Computed values

compound & symmetry & system & method & remark & calculated band gap [eV] & observed \\
\hline
zinc-blende GaN & F-43m, No. 216 & at 10 GPa & HSE & - & 3.41 & GaN (zincblende, F-43m) at ambient pressure: band gap = 3.3 eV (0 K, direct) \\
orthorhombic Co3Pd & Cmmm, No. 65 & - & WC & - & 0.00 & - \\
monoclinic ordered Sn0.5Si0.5O2 & Cc, No. 9 & +1.8% shear deformation between [010] and [001] & GGA-PBE & - & 3.00 & - \\
rhombohedral Cu3AuO2 & R-3m, No. 166 & - & TPSS & - & 0.00 & - \\
orthorhombic NbTaO5 & Pmm2, No. 25 & uniaxial strain ∥ [001]: -3%, transverse dimensions constant & HSE06@PBE & - & 3.67 & - \\
CuInSe2 & I-42d & on the lattice of CuInS2 & r²SCAN & - & 0.46 & unstrained CuInSe2 (chalcopyrite, I-42d): band gap = 1.04 eV \\
orthorhombic ordered Ge0.125Si0.875 & Amm2, No. 38 & biaxially strained by -1% in the (100) plane & rSCAN & - & 0.59 & - \\
wurtzite BeTe & - & biaxially strained by -2.25% in the (0001) plane & WC & - & 1.81 & unstrained BeTe (F-43m): band gap = 2.8 eV (indirect) \\
SnHfSi2O8 & Pm & Pm order with 44% unlike pairs & DFT-LDA & doubtful: a label or description may not fit the structure that was computed & 2.26 & - \\
TiZrPtS6 & - & two-dimensional (2D) nanosheet, keeping the HfZrTiS6 lattice & HSE03 & - & 1.68 & - \\
rhombohedral Ga2Sc5N7 & R-3m, No. 166 & biaxially strained by +0.5% in the (0001) plane & GGA-PBE & - & 0.61 & - \\
tetragonal GaNaTe2 & I4/mcm, No. 140 & - & GGA-PBEsol & doubtful: the gap is so narrow that the bands may be crossed or inverted & 0.06 & - \\
cubic perovskite CaKCl3 & - & - & GGA-PBE & - & 4.75 & - \\
GeSi4C5 & I-4 & - & GFN1-xTB (tight binding) & - & 2.08 & - \\
monoclinic Al7Ni & C2/m, No. 12 & biaxially strained by -0.75% in the (001) plane & GGA-PBE & - & 0.00 & - \\
trigonal Te & P3121 & - & HSE & - & 0.59 & band gap = 0.33 eV (298 K) \\